First-principles data

According to DFT (PBEsol), orthorhombic tantalum(V) nitride (+1.5% [100] uniaxial strain) has a theoretical lowest direct bandgap of 1.333 eV. According to HSE06+D3(BJ), WTi2S2Se4 in P3m1 (on the lattice of WMo2S2Se4) has a theoretical lowest direct bandgap of 0.808 eV. According to evGW0@r2SCAN, N9 Sb1 in R-3, rhombohedral has a theoretical lowest direct bandgap of 5.295 eV and a median photon energy hν for optical transitions of 8.298 eV. According to hybrid DFT (HSE06), Cs1 I2 K1 O12 Ti2 in C2, monoclinic ((001)-plane biaxial strain: +0.8%) has a theoretical lowest direct bandgap of 3.797 eV, a strain energy per atom of 0.318 meV/atom and an average in-plane normal stress (+ tensile, − compressive) of 0.570 GPa. According to HSE06+D3(BJ), C$_5$H$_7$N$_3$O$_3$ in P2$_1$/c, monoclinic (under 6 GPa pressure) has a theoretical lowest direct bandgap of 3.019 eV. According to MS2, the scandium indium yttrium nitride ScIn$_2$YN$_4$ in Pmm2, orthorhombic has a theoretical lowest direct bandgap of 1.662 eV. At the DFT (PBEsol) level, Al2 As2 In3 P3 in R3m, rhombohedral (under 4 GPa pressure) shows a theoretical lowest direct bandgap of 0.883 eV. According to M08-SO, Ag2 Mg1 Si1 Te4 in I-42m, tetragonal (-1% [110] uniaxial strain) has a theoretical lowest direct bandgap of 2.989 eV. At the DFT (r2SCAN) level, Cu2GaAlS4 in I-4 (+3% uniaxial strain along [110], other dimensions held) shows a theoretical lowest direct bandgap of 1.551 eV. At the GLLB-SC level, C9H8BrNO in P-1 (at 2 GPa) shows a theoretical lowest direct bandgap of 4.388 eV. At the rev-vdW-DF2 level, 2H-tungsten ditelluride shows a theoretical lowest direct bandgap of 1.004 eV. According to hybrid DFT (HSE06), ordered Sr0.5Ca0.5Y2O4 in Amm2 has a theoretical lowest direct bandgap of 4.783 eV. At the HSE06+D3 level, the indium aluminum chloride InAlCl$_6$ in C2, monoclinic (+1.5% [100] uniaxial strain) shows a theoretical lowest direct bandgap of 5.377 eV, a median photon energy hν for optical transitions of 11.00 eV, a strain energy per atom of 0.703 meV/atom and a stress along the uniaxial loading direction (positive for tension) of 0.670 GPa. At the DD-r2SCANH level, O2 Pb1 S2 Sr1 Zn2 in P3m1, trigonal (-1.2% [11-20] uniaxial strain) shows a theoretical lowest direct bandgap of 3.807 eV and a median photon energy hν for optical transitions of 7.521 eV. At the rev-vdW-DF2 level, C1 N6 O1 in Pnma, orthorhombic (under 4 GPa pressure) shows a theoretical lowest direct bandgap of 3.266 eV. According to HSE06+D3, Ge2 H6 O2 S1 in Cmcm, orthorhombic (-0.75% [010] uniaxial strain) has a theoretical lowest direct bandgap of 4.331 eV and a m$_h$* (harmonic average over directions) of 1.567 m_0. According to hybrid DFT (HSE06), hydrogen chloride (HCl) in I4mm, tetragonal (under 1.5 GPa pressure) has a theoretical lowest direct bandgap of 6.858 eV. At the r2SCAN+D3(BJ) level, C$_6$H$_4$F$_8$N$_2$O$_6$ in P-1, triclinic (under 2 GPa pressure) shows a theoretical lowest direct bandgap of 4.780 eV. At the hybrid DFT (HSE06) level, Cu2Sc4AsPSe4 in C222 shows a theoretical lowest direct bandgap of 1.450 eV. According to hybrid DFT (HSE06), the barium strontium lutetium oxide BaSr$_2$Lu$_2$O$_6$ in I4/mmm, tetragonal (cell parameters taken from BaSr$_2$Sc$_2$O$_6$) has a theoretical lowest direct bandgap of 4.003 eV. According to r2SCAN+D3(BJ), the hafnium zirconium tin sulfide HfZrSnS$_6$ in R-3, rhombohedral has a theoretical lowest direct bandgap of 1.238 eV. According to hybrid DFT (HSE06), alpha-carbon monoxide has a theoretical lowest direct bandgap of 7.891 eV. At the HSEsol level, Br2 I2 Pt1 in Cmmm, orthorhombic shows a theoretical lowest direct bandgap of 1.118 eV. At the HSE06+D3 level, C$_6$H$_3$I$_2$NSe$_3$ in P-1, triclinic shows a theoretical lowest direct bandgap of 1.015 eV.